Computed values

compound  space group  theory  result
rhombohedral Li3Tl3CdBr8  R-3m  r²SCAN+rVV10  Bader partial charge averaged over Li sites 0.91 e; Bader partial charge averaged over Tl sites 0.67 e; Bader partial charge averaged over Cd sites 1.08 e; Bader partial charge averaged over Br sites -0.73 e
triclinic Sr2MnMoO6  P1  r²SCAN+U  Bader partial charge averaged over Sr sites 1.64 e; Bader partial charge averaged over Mn sites 1.72 e; Bader partial charge averaged over Mo sites 2.73 e; Bader partial charge averaged over O sites -1.29 e
RbTlHg2Br6  C2/c  r²SCAN+rVV10  Bader partial charge averaged over Rb sites 0.85 e; Bader partial charge averaged over Tl sites 0.72 e; Bader partial charge averaged over Hg sites 0.71 e; Bader partial charge averaged over Br sites -0.50 e
tetragonal CaZnGa3  I4mm  r2SCAN  Bader partial charge averaged over Ca sites 1.39 e; Bader partial charge averaged over Zn sites -0.38 e; Bader partial charge averaged over Ga sites -0.34 e
CdZnSe2  P-4m2  r²SCAN+rVV10  Bader partial charge averaged over Cd sites 0.80 e; Bader partial charge averaged over Zn sites 0.84 e; Bader partial charge averaged over Se sites -0.82 e
hexagonal CuVS2  P6_3/mmc  r2SCAN  Bader partial charge averaged over Cu sites 0.40 e; Bader partial charge averaged over V sites 1.43 e; Bader partial charge averaged over S sites -0.91 e
monoclinic Li3USn2Te6  C2/m  r²SCAN+rVV10  Bader partial charge averaged over Li sites 0.90 e; Bader partial charge averaged over U sites 1.75 e; Bader partial charge averaged over Sn sites 0.77 e; Bader partial charge averaged over Te sites -1.00 e
monoclinic Cu4Zn5Ga  C2/m  r2SCAN  Bader partial charge averaged over Cu sites -0.20 e; Bader partial charge averaged over Zn sites 0.12 e; Bader partial charge averaged over Ga sites 0.20 e
cubic Y4AuAl12  Im-3m  r2SCAN  Bader partial charge averaged over Y sites 1.39 e; Bader partial charge averaged over Au sites -2.98 e; Bader partial charge averaged over Al sites -0.22 e
trigonal Tl3Zn2MnF9  P-3m1  r²SCAN+U  Bader partial charge averaged over Tl sites 0.88 e; Bader partial charge averaged over Zn sites 1.51 e; Bader partial charge averaged over Mn sites 1.65 e; Bader partial charge averaged over F sites -0.81 e
monoclinic Y3InO  C2/c  r2SCAN  Bader partial charge averaged over Y sites 1.23 e; Bader partial charge averaged over In sites -2.15 e; Bader partial charge averaged over O sites -1.54 e
Ca8Sn2Bi  C2/m  r2SCAN  Bader partial charge averaged over Ca sites 1.02 e; Bader partial charge averaged over Sn sites -2.85 e; Bader partial charge averaged over Bi sites -2.44 e
monoclinic Sr3La3Zn2RuO12  Cm  r2SCAN  Bader partial charge averaged over Sr sites 1.60 e; Bader partial charge averaged over La sites 2.10 e; Bader partial charge averaged over Zn sites 1.35 e; Bader partial charge averaged over Ru sites 2.07 e; Bader partial charge averaged over O sites -1.32 e
monoclinic Ti6Rh2Al  C2/m  r2SCAN  Bader partial charge averaged over Ti sites 0.66 e; Bader partial charge averaged over Rh sites -2.16 e; Bader partial charge averaged over Al sites 0.33 e
monoclinic Ca2MgMnSe4  P2/m  r2SCAN  Bader partial charge averaged over Ca sites 1.49 e; Bader partial charge averaged over Mg sites 1.69 e; Bader partial charge averaged over Mn sites 1.22 e; Bader partial charge averaged over Se sites -1.47 e
tetragonal Cs3Mg2Cl7  I4/mmm  r²SCAN+rVV10  Bader partial charge averaged over Cs sites 0.86 e; Bader partial charge averaged over Mg sites 1.75 e; Bader partial charge averaged over Cl sites -0.87 e
orthorhombic Ag2PbGeS4  Ama2  r2SCAN  Bader partial charge averaged over Ag sites 0.41 e; Bader partial charge averaged over Pb sites 1.15 e; Bader partial charge averaged over Ge sites 1.42 e; Bader partial charge averaged over S sites -0.84 e
tetragonal Ra2AuInO4  P4/mmm  r2SCAN  Bader partial charge averaged over Ra sites 1.59 e; Bader partial charge averaged over Au sites 0.15 e; Bader partial charge averaged over In sites 1.96 e; Bader partial charge averaged over O sites -1.32 e
trigonal Sr2RhGa6  P-3m1  r2SCAN  Bader partial charge averaged over Sr sites 1.31 e; Bader partial charge averaged over Rh sites -0.99 e; Bader partial charge averaged over Ga sites -0.27 e
cubic ZrWFe4  F-43m  r2SCAN  Bader partial charge averaged over Zr sites 1.52 e; Bader partial charge averaged over W sites -0.24 e; Bader partial charge averaged over Fe sites -0.32 e
rhombohedral Sr3BiRhO6  R-3c  r2SCAN  Bader partial charge averaged over Sr sites 1.59 e; Bader partial charge averaged over Bi sites 1.68 e; Bader partial charge averaged over Rh sites 1.22 e; Bader partial charge averaged over O sites -1.28 e
monoclinic Sc2CO  C2/c  r2SCAN  Bader partial charge averaged over Sc sites 1.81 e; Bader partial charge averaged over C sites -2.13 e; Bader partial charge averaged over O sites -1.49 e
hexagonal Hf2Ge  P-62m  r2SCAN  Bader partial charge averaged over Hf sites 0.97 e; Bader partial charge averaged over Ge sites -1.94 e
Ti6RhSn2  P-62m  r2SCAN  Bader partial charge averaged over Ti sites 1.00 e; Bader partial charge averaged over Rh sites -2.53 e; Bader partial charge averaged over Sn sites -1.74 e
tetragonal La2RhCu3Ge4  P-4m2  r2SCAN  Bader partial charge averaged over La sites 1.55 e; Bader partial charge averaged over Rh sites -0.77 e; Bader partial charge averaged over Cu sites -0.26 e; Bader partial charge averaged over Ge sites -0.39 e
tetragonal ordered Hf1.5Zr0.5Rh  P4/mmm  r2SCAN  Bader partial charge averaged over Hf sites 0.97 e; Bader partial charge averaged over Zr sites 0.44 e; Bader partial charge averaged over Rh sites -1.67 e
tetragonal CaRu2Al2B  P4/mmm  r2SCAN  Bader partial charge averaged over Ca sites 1.40 e; Bader partial charge averaged over Ru sites -1.58 e; Bader partial charge averaged over Al sites 1.07 e; Bader partial charge averaged over B sites -0.36 e
orthorhombic PtTe2 (platinum ditelluride)  Pnma  r²SCAN+rVV10  Bader partial charge averaged over Pt sites -0.46 e; Bader partial charge averaged over Te sites 0.23 e
orthorhombic ordered Ta0.5Nb1.5Ru  Cmmm  r2SCAN  Bader partial charge averaged over Ta sites 0.02 e; Bader partial charge averaged over Nb sites 0.82 e; Bader partial charge averaged over Ru sites -1.24 e
tetragonal YZnSn2  P4/nmm  r2SCAN  Bader partial charge averaged over Y sites 1.55 e; Bader partial charge averaged over Zn sites -0.19 e; Bader partial charge averaged over Sn sites -0.68 e
Ca2Co2Ge2C  C2/m  r2SCAN  Bader partial charge averaged over Ca sites 1.39 e; Bader partial charge averaged over Co sites -0.14 e; Bader partial charge averaged over Ge sites -0.69 e; Bader partial charge averaged over C sites -1.14 e
trigonal Rb3AgHg2F9  P-3m1  r2SCAN  Bader partial charge averaged over Rb sites 0.92 e; Bader partial charge averaged over Ag sites 1.19 e; Bader partial charge averaged over Hg sites 1.33 e; Bader partial charge averaged over F sites -0.73 e